Simulation summary

1. amorphous InGaZnO4 of low density (5.24 g/cm³), Ga atom (neighbours O at 1.85, 1.86, 1.88 and 1.91 Å; nearest metal Ga at 3.00 Å; 4.52 Å from the defect) at an O vacancy (charge +1; the missing O was bonded to 2 Ga and 1 Zn; nearest metals Ga at 1.6 Å, Ga at 1.8 Å, Zn at 2.0 Å, Zn at 3.1 Å and Ga at 3.7 Å): LAK on r2SCAN geometries (remark: not checked against measurements; a learned potential made the glass; the isotropic part lacks core polarization; this form is never the stable one in HSE06) isotropic component of the ⁶⁹Ga hyperfine coupling tensor 50.7 MHz, principal value of A(⁶⁹Ga) with the smallest magnitude 46.5 MHz, intermediate-magnitude principal component of the gallium-69 hyperfine interaction 46.9 MHz, ⁶⁹Ga HFC tensor principal value of greatest magnitude 58.8 MHz
2. amorphous Ga2O3, Ga atom (neighbours O at 1.80, 1.83, 1.85 and 1.86 Å; nearest metal Ga at 2.99 Å; 3.25 Å from the defect) at an O vacancy (charge +1; the missing O was bonded to 3 Ga; nearest metals Ga at 1.9 Å, Ga at 2.2 Å, Ga at 2.3 Å, Ga at 3.3 Å and Ga at 3.4 Å): r2SCAN (remark: not checked against measurements; a learned potential made the glass; this method's Ga and In couplings were 30 to 70% too small in two measured radicals; the isotropic part lacks core polarization; this form is never the stable one in HSE06) isotropic component of the ⁶⁹Ga hyperfine coupling tensor -15.5 MHz, principal value of A(⁶⁹Ga) with the smallest magnitude -14.2 MHz, intermediate-magnitude principal component of the gallium-69 hyperfine interaction -16.1 MHz, ⁶⁹Ga HFC tensor principal value of greatest magnitude -16.3 MHz